- LaYSe3 (space group P3m1): HSE06@PBE theoretical energy gap 2.44 eV